{"compound": "wurtzite AlN", "space_group": "P63mc", "system": "Mg on Al's site next to Zn on Al's site, charge -1, spin 1/2, about Cs symmetry, nucleus: N with 3 Al at 1.85 to 1.86 Å and 1 Mg at 2.07 Å, 3.15 Å from the atom with the most spin", "method": "PBEsol on HSE06 geometries", "isotropic hyperfine parameter A_iso of ¹⁴N [MHz]": 2.91, "axial part b of the ¹⁴N hyperfine interaction (A∥ = a_iso + 2b) [MHz]": 4.09, "quadrupolar coupling constant CQ for nitrogen-14 [MHz]": -0.27, "spin-up minus spin-down electron count in the atom's Voronoi cell [electrons]": 0.083}